{"compound": "the aqueous cleavage of the Si-Cl bond of Si(SiH3)3-Cl (a cluster model of silicon after a halogen's etch) by OH⁻", "system": "3 further explicit waters, etchant at 1 mol/L, direct path with no adduct", "method": "LC-ωPBE-D3(BJ)/SMD//B3LYP-D4", "remark": "this method missed its lab check; in ωB97M-V/SMD it lies below a neighboring minimum, so is no barrier from that side", "Gibbs energy of the transition state relative to the separated reactants (Si-O forms, Si-Cl breaks and 2 H transfers, 25 °C) [kJ/mol]": 39.1}
{"compound": "aqueous cleavage of the Si-Sb bond of SiH2(OH)-SbH2 (a cluster model of antimony-doped silicon) by HF", "system": "3 additional explicit H₂O, etchant at 1 mol L⁻¹, associative reaction path", "method": "ωB97M-V/SMD//B3LYP-D4", "remark": "this method missed its lab check; the change with temperature is unreliable", "Gibbs energy barrier at 80 °C (largest rise from the reactants or any minimum reached first) [kJ/mol]": 66.1, "log10 of the Eyring rate per bond in s⁻¹ (80 °C, 1 mol/L of etchant)": 3.1}
{"compound": "clean W(110)", "system": "reaction Hf(MeCp)2Me(OMe) → C14H19HfO* + H* (by C-H scission; Hf(MeCp)2Me(OMe) = methoxo(methyl)bis(methylcyclopentadienyl)hafnium) at a full inhibitor layer of butanal (bound by butanal → C4H7O* + ½ H2; 4.0 per nm²), surface cell area 1.48 nm², p = 10 Pa", "method": "transition-state theory on r2SCAN+rVV10", "remark": "not checked against measurements; a product has no bond to the surface, and might desorb; with estimated vibrations", "log10 of the reverse rate constant in s⁻¹ (250 °C)": 3.9}
{"compound": "gas-phase reaction SiCl3N(C(CH3)(NCH3))(CH3) → SiCl3NHCH3 + CH3NCCH2", "method": "ωB97M-V//PBE0-D3(BJ)", "remark": "not checked against measurements", "reaction enthalpy at 298 K [kJ/mol]": 154.7}
{"compound": "amorphous InGaZnO4 (cooled at 270 K/ps)", "system": "In atom (bonded to 6 O; 3.83 Å from the defect) at an O vacancy holding one H (charge -1; as H on metal; the missing O was bonded to 1 In, 1 Ga and 2 Zn; nearest metals Zn at 1.7 Å, Zn at 1.8 Å, Ga at 1.8 Å, In at 2.6 Å and Zn at 3.3 Å)", "method": "r²SCAN", "remark": "not checked against measurements; a learned potential made the glass; it may ionize in a larger cell; metals trap two of the electrons, and in HSE06 such forms are almost never as stable as charge +1; without the cell's charged background, about 0.2 eV higher per unit of positive charge; with the core hole its sign may differ", "initial-state In 1s binding-energy shift (relative to its element's mean in the defect-free film) [eV]": 0.02, "initial-state In 1s binding-energy shift (relative to the same atom without the defect) [eV]": 0.01}
{"compound": "Ce-doped polar orthorhombic ZrO2 (Pca2₁) with Ce on 6.25% of cation sites", "system": "(001) film, -1% biaxial strain, Zr30Ce2O64 SQS cell, homogeneous polarization switching with polar and spacer layers interchanged", "method": "r²SCAN", "remark": "the same calculation in r2SCAN+rVV10 missed its lab check; real films switch at far lower fields", "intrinsic coercive field from the path's steepest slope (forward) [MV/cm]": 8.6, "intrinsic coercive field from the path's steepest slope (backward) [MV/cm]": 8.6}
{"compound": "tetragonal ZrO2", "system": "point defect P_O", "method": "DD-RSH-CAM", "remark": "an unsure finite-size correction; this method missed its lab check", "transition level above valence band (+7/-1) [eV]": 4.37, "transition level below conduction band (+7/-1) [eV]": 2.30}
{"compound": "a single Cu adatom at a B step (with a triangular microfacet) of Pt(111)", "method": "GGA-PBEsol", "remark": "the same calculation in r2SCAN+rVV10 missed its lab check on metal adatoms", "adsorption energy at the step's foot, from the free atom (negative if bound) [eV]": -4.138}
{"compound": "Sc-doped β-Ga2O3 (C2/m, 8.33% of Ga sites substituted, 3.2×10²¹ cm⁻³)", "system": "r2SCAN cell dimensions of the dopant-free crystal, periodic neutral dopants on 6-coordinate sites with O ligands, spin-orbit effects excluded", "method": "TASK on r2SCAN geometries", "remark": "not checked against measurements", "shift of the valence band edge on doping (aligned at the host's cores) [eV]": -0.049, "spectral weight kept by the valence band edge [%]": 97, "share of the valence band edge on Sc [%]": 0.2, "shift of the conduction band edge on doping (aligned at the host's cores) [eV]": 0.272, "spectral weight kept by the conduction band edge [%]": 93, "share of the conduction band edge on Sc [%]": 1.1}
{"compound": "zinc-blende GaP", "space_group": "F-43m", "system": "interstitial Ti", "method": "r2SCAN with HSE06 band edges", "remark": "a lower state may be missing; less sure for a partly filled d or f shell", "transition level above valence band (+2/+1) [eV]": 0.60, "transition level below conduction band (+2/+1) [eV]": 1.66, "transition level above valence band (+1/0) [eV]": 1.93, "transition level below conduction band (+1/0) [eV]": 0.33}
{"compound": "bond-scission step acac(ad) → CH3C(O)CHC(CH2)O(ad) + H(ad) on the Mo(111) facet", "system": "acac: acetylacetonate", "method": "optB88-vdW//rev-vdW-DF2", "remark": "the same calculation in rev-vdW-DF2 missed its lab check", "activation barrier from the adsorbed reactant [eV]": 0.43}
{"compound": "Si(111) with every atop Si site capped by one H atom", "system": "ordered monolayer of the alkyne C10H18 (Si-H* + R-C≡CH → Si-CH=CHR*, R = octyl)", "method": "BEEF-vdW on rev-vdW-DF2 geometries", "remark": "not checked against measurements; a small difference, which magnifies errors", "reaction energy per added molecule (on going from 3.13 to 3.91 per nm², negative if favourable) [eV]": -2.5, "reaction energy per added molecule (on going from 3.91 to 5.21 per nm², negative if favourable) [eV]": 1.0}